Computed values

Within LAK on r2SCAN geometries, an In atom (bonded to 4 O; to 6 O without the defect; 2.79 Å from the defect) at an O vacancy holding one H (charge +1; as H on metal; the missing O was bonded to 3 In and 1 Zn; nearest metals In at 2.0 Å, Zn at 2.5 Å, In at 2.6 Å, In at 2.8 Å and In at 3.0 Å) in In-Zn-O in the amorphous phase (In:Zn at. ratio 5:1) (remark: such values missed their lab check, which had only other elements; a learned potential made the glass) is found to have a C_Q (e²qQ/h) of ¹¹⁵In of 355 MHz.
An In atom (bonded to 5 O; 3.95 Å from the defect) at an O vacancy holding one H (charge -1; as H on metal; the missing O was bonded to 2 In and 1 Ga; nearest metals In at 1.8 Å, Ga at 2.1 Å, In at 2.4 Å, In at 3.5 Å and Ga at 3.5 Å) in a-InGaZnO4 obtained at a quenching rate of 270 K ps⁻¹ was studied in HSE06 on r2SCAN geometries (remark: such values missed their lab check, which had only other elements; a learned potential made the glass; it may ionize in a larger cell; metals trap two of the electrons, and in HSE06 such forms are almost never as stable as charge +1), where its C_Q (e²qQ/h) of ¹¹⁵In equals 363 MHz.
An In atom (bonded to 5 O; 2.63 Å from the defect) at interstitial H (charge -1; as H on metal; nearest metals Zn at 1.6 Å, Zn at 1.7 Å, In at 2.6 Å, Ga at 2.9 Å and Zn at 3.2 Å) in amorphous oxide with a metal composition of In:Ga:Zn = 2:1:1 was studied in HSE06 on r2SCAN geometries (remark: such values missed their lab check, which had only other elements; a learned potential made the glass; usually not the lowest form at this charge; includes a lasting rearrangement of the glass), where its C_Q (e²qQ/h) of ¹¹⁵In equals 354 MHz.
An In atom (bonded to 5 O; 3.53 Å from the defect) at an O vacancy holding one H (charge +1; as H on metal; the missing O was bonded to 2 In and 1 Ga; nearest metals In at 2.0 Å, In at 2.2 Å, Ga at 2.9 Å, In at 3.3 Å and In at 3.9 Å) in amorphous oxide with a metal composition of In:Ga:Zn = 4:1:1 was studied in HSE06 on r2SCAN geometries (remark: such values missed their lab check, which had only other elements; a learned potential made the glass; includes a lasting rearrangement of the glass), where its C_Q (e²qQ/h) of ¹¹⁵In equals 268 MHz.
Within r2SCAN with semicore states, an In atom (bonded to 7 O at 2.13 to 2.62 Å) in amorphous In-Ga oxide (In:Ga = 3:1) (defect-free, quenched sample 3) (remark: such values missed their lab check, which had only other elements; a learned potential made the glass) is found to have a C_Q (e²qQ/h) of ¹¹⁵In of -151 MHz.
An In atom (bonded to 5 O at 2.03 to 2.25 Å) in amorphous oxide with a metal composition of In:Ga:Zn = 4:2:3 (quenched, defect-free, sample ID 6) was studied in r²SCAN (remark: such values missed their lab check, which had only other elements; a learned potential made the glass), where its C_Q (e²qQ/h) of ¹¹⁵In equals -218 MHz and its asymmetry parameter η of the electric field gradient tensor equals 0.55.
Within LAK on r2SCAN geometries, an In atom (with a share of the trapped electrons; neighbours O at 2.12, 2.15 and 2.16 Å; nearest metal In at 2.87 Å; 1.53 Å from the defect) at an O vacancy (charge 0; the missing O was bonded to 3 In; nearest metals In at 1.5 Å, In at 1.9 Å, In at 2.6 Å, In at 3.0 Å and In at 3.5 Å) in amorphous oxide with a metal composition of In:Ga:Zn = 10:1:1 (remark: such values missed their lab check, which had only other elements; a learned potential made the glass) is found to have a C_Q (e²qQ/h) of ¹¹⁵In of -232 MHz and an asymmetry parameter η of the electric field gradient tensor of 0.28.
An In atom (bonded to 5 O; 3.98 Å from the defect) at an O vacancy holding one H (charge -1; as H on metal; the missing O was bonded to 2 In and 1 Zn; nearest metals Ga at 1.1 Å, Zn at 1.8 Å, Zn at 2.0 Å, In at 3.3 Å and Zn at 3.4 Å) in amorphous oxide with a metal composition of In:Ga:Zn = 3:1:1 was studied in r²SCAN (remark: such values missed their lab check, which had only other elements; a learned potential made the glass; it may ionize in a larger cell; metals trap two of the electrons, and in HSE06 such forms are almost never as stable as charge +1; the sign means little, as η is near 1), where its C_Q (e²qQ/h) of ¹¹⁵In equals -218 MHz and its asymmetry parameter η of the electric field gradient tensor equals 0.92.
An In atom (bonded to 5 O; to 6 O without the defect; 2.65 Å from the defect) at an O vacancy (charge +2; the missing O was bonded to 1 In, 1 Ga and 2 Zn; nearest metals Zn at 2.3 Å, In at 2.7 Å, Zn at 2.7 Å, Ga at 2.9 Å and Ga at 3.3 Å) in amorphous In-Ga-Zn oxide (In:Ga:Zn = 3:1:2) was studied in HSE06 on r2SCAN geometries (remark: such values missed their lab check, which had only other elements; a learned potential made the glass), where its C_Q (e²qQ/h) of ¹¹⁵In equals 236 MHz.
Within LAK on r2SCAN geometries, an In atom (bonded to 6 O at 2.06 to 2.50 Å) in amorphous oxide with a metal composition of In:Ga:Zn = 1:2:1 (quenched, defect-free, sample ID 4) (remark: such values missed their lab check, which had only other elements; a learned potential made the glass) is found to have a C_Q (e²qQ/h) of ¹¹⁵In of 225 MHz.
An In atom (bonded to 6 O; 2.64 Å from the defect) at interstitial H (charge -1; as a hydroxyl; nearest metals In at 2.6 Å, In at 2.6 Å, Zn at 2.7 Å, Zn at 2.8 Å and Zn at 3.0 Å) in amorphous In-Ga-Zn oxide (In:Ga:Zn = 2:1:2) was studied in HSE06 on r2SCAN geometries (remark: such values missed their lab check, which had only other elements; a learned potential made the glass; it may ionize in a larger cell; metals trap two of the electrons, and in HSE06 such forms are almost never as stable as charge +1; includes a lasting rearrangement of the glass), where its C_Q (e²qQ/h) of ¹¹⁵In equals 112 MHz.
An In atom (bonded to 5 O at 2.12 to 2.22 Å) in amorphous In-Ga-Zn oxide (In:Ga:Zn = 5:1:3) (defect-free, quenched sample 4) was studied in LAK on r2SCAN geometries (remark: such values missed their lab check, which had only other elements; a learned potential made the glass), where its C_Q (e²qQ/h) of ¹¹⁵In equals -182 MHz.
Within LAK on r2SCAN geometries, an In atom (bonded to 5 O; to 6 O without the defect; 2.53 Å from the defect) at an O vacancy (charge +2; the missing O was bonded to 1 In, 1 Ga and 1 Zn; nearest metals Zn at 2.4 Å, In at 2.5 Å, Ga at 2.8 Å, Zn at 3.1 Å and Zn at 3.3 Å) in amorphous In-Ga-Zn oxide (In:Ga:Zn = 1:3:2) (remark: such values missed their lab check, which had only other elements; a learned potential made the glass; the sign means little, as η is near 1) is found to have a C_Q (e²qQ/h) of ¹¹⁵In of 133 MHz.
An In atom (bonded to 5 O; 2.48 Å from the defect) at interstitial H (charge -1; as a hydroxyl; nearest metals Zn at 2.4 Å, Ga at 2.5 Å, In at 2.5 Å, In at 3.0 Å and Ga at 3.2 Å) in amorphous oxide with a metal composition of In:Ga:Zn = 2:2:1 was studied in LAK on r2SCAN geometries (remark: such values missed their lab check, which had only other elements; a learned potential made the glass; it may ionize in a larger cell; metals trap two of the electrons, and in HSE06 such forms are almost never as stable as charge +1), where its C_Q (e²qQ/h) of ¹¹⁵In equals -160 MHz.
An In atom (bonded to 6 O at 2.08 to 2.26 Å) in In2O3 in the amorphous phase (quenched, defect-free, sample ID 4) was studied in HSE06 on r2SCAN geometries (remark: such values missed their lab check, which had only other elements; a learned potential made the glass), where its C_Q (e²qQ/h) of ¹¹⁵In equals -113 MHz.